Computed values

Q: What does r2SCAN+rVV10 give for O2 Sn1 [P2_1/c]?
A: The volumetric mass density is 7.04 g/cm3, the formation energy with respect to competing phases is 13 meV/atom and the cohesive energy of the solid is 4.99 eV per atom.
When O2 Sn1 (P42/mnm) is measured, the density is 6.99 g/cm³ and the cohesive energy is 4.76 eV per atom (heats of formation).